Simulation summary

1. LaAgAl (C2/m): r2SCAN ħω_p (intraband, unscreened) 3.30 eV, smallest eigenvalue of the unscreened plasma frequency tensor 2.59 eV, lowest-energy plasmon 11.64 eV, −ε′/ε″ (633 nm) 0.12, solar absorptivity of the opaque material 43 %, visible light transmittance of a 10 nm film 26 %
2. orthorhombic SrAg2ZnAl (Imm2): r2SCAN ħω_p (intraband, unscreened) 5.70 eV, smallest eigenvalue of the unscreened plasma frequency tensor 4.56 eV, lowest-energy plasmon 9.65 eV, −ε′/ε″ (633 nm) 1.0, solar absorptivity of the opaque material 27 %, visible light transmittance of a 10 nm film 31 %
3. orthorhombic LaY3B24 (Pmmm): r2SCAN ħω_p (intraband, unscreened) 5.53 eV, smallest eigenvalue of the unscreened plasma frequency tensor 5.34 eV, lowest-energy plasmon 1.88 eV, spectral width of the transmission window above the plasmon 0.18 eV, solar absorptivity of the opaque material 43 %, visible light transmittance of a 10 nm film 78 %
4. tetragonal FeIr2Pt (I-4m2): r2SCAN ħω_p (intraband, unscreened) 4.19 eV, smallest eigenvalue of the unscreened plasma frequency tensor 4.05 eV, −ε′/ε″ (633 nm) 0.02, solar absorptivity of the opaque material 32 %, visible light transmittance of a 10 nm film 9 %, width of the hyperbolic region 0.00 eV
5. CaAgSn2S4 (P2/m): r2SCAN ħω_p (intraband, unscreened) 2.73 eV, smallest eigenvalue of the unscreened plasma frequency tensor 2.43 eV, lowest-energy plasmon 1.17 eV, spectral width of the transmission window above the plasmon 0.00 eV, solar absorptivity of the opaque material 68 %, visible light transmittance of a 10 nm film 52 %
6. trigonal Zn3Ga4Al2 (P3m1): r2SCAN ħω_p (intraband, unscreened) 9.63 eV, smallest eigenvalue of the unscreened plasma frequency tensor 9.53 eV, lowest-energy plasmon 13.79 eV, −ε′/ε″ (633 nm) 3.3, solar absorptivity of the opaque material 7 %, visible light transmittance of a 10 nm film 9 %
7. hexagonal RhSn (P6/mmm): r2SCAN ħω_p (intraband, unscreened) 5.44 eV, smallest eigenvalue of the unscreened plasma frequency tensor 2.63 eV, lowest-energy plasmon 13.67 eV, −ε′/ε″ (633 nm) 0.06, solar absorptivity of the opaque material 41 %, visible light transmittance of a 10 nm film 26 %
8. orthorhombic K2Au3 (Immm): r2SCAN ħω_p (intraband, unscreened) 4.29 eV, smallest eigenvalue of the unscreened plasma frequency tensor 2.45 eV, lowest-energy plasmon 6.90 eV, −ε′/ε″ (633 nm) 0.02, solar absorptivity of the opaque material 53 %, visible light transmittance of a 10 nm film 41 %